- hcp Ag in P63/mmc, (0001) surface, 21.1 Å film: PBE+D3(BJ) density of states N(E) averaged over approximately EF ± 0.2 eV 0.301 states/eV per atom
- titanium niobium silicide TiNbSi4 in F222: RPBE density of states N(E) averaged over approximately EF ± 0.2 eV 0.257 states/eV per atom
- Ti2CN in P-3m1, (11-20) surface, t_film = 9.0 Å: revPBE density of states N(E) averaged over approximately EF ± 0.2 eV 0.595 states/eV per atom
- NiPtGeSi in P4mm, (110) surface, t_film = 7.0 Å: DFT-LDA density of states N(E) averaged over approximately EF ± 0.2 eV 0.323 states/eV per atom
- titanium platinum germanide TiPtGe2 in Pmn2_1: DFT (r2SCAN) density of states N(E) averaged over approximately EF ± 0.2 eV 0.372 states/eV per atom
- nickel monosilicide, (100) slab, ~8 Å thick, outermost Si replaced by Al: DFT (PBE) density of states N(E) averaged over approximately EF ± 0.2 eV 0.539 states/eV per atom
- MoGeSi in I4mm, (110) surface, t_film = 11.5 Å: DFT (r2SCAN) density of states N(E) averaged over approximately EF ± 0.2 eV 0.454 states/eV per atom
- W3Ge2Si4 in C2/m, (001) surface, t_film = 13.5 Å: rSCAN density of states N(E) averaged over approximately EF ± 0.2 eV 0.416 states/eV per atom
- Heusler SnMnNi2 in Fm-3m: DFT-LDA density of states N(E) averaged over approximately EF ± 0.2 eV 0.704 states/eV per atom, mean carrier speed at the Fermi energy 4.056 10⁵ m/s, spin polarisation near the Fermi level -30.60 %, maximum local spin moment 3.283 μ_B
- intermetallic Au3CuSn4 in C2/m, (100) surface, t_film = 10.8 Å: DFT (PBEsol) density of states N(E) averaged over approximately EF ± 0.2 eV 0.478 states/eV per atom
- CrB-type CaSi in Cmcm, (001) surface, 3.9 Å film: DFT (r2SCAN) density of states N(E) averaged over approximately EF ± 0.2 eV 1.143 states/eV per atom
- Na2Zn in I4/mcm, (101) surface, 9.0 Å film: DFT (r2SCAN) (remark: doubtful) density of states N(E) averaged over approximately EF ± 0.2 eV 0.548 states/eV per atom